Task: estimate the r²SCAN result for one He atom captured by the Al monovacancy in Al2 Au1 (space group Fm-3m, cubic) (He coordinated by 7 Al and 6 Au).
Answer: d_min(He-Al) 2.61 Å, d_min(He-Au) 2.96 Å and He–vacancy distance (vacancy on the nearest ideal Al site) 2.47 Å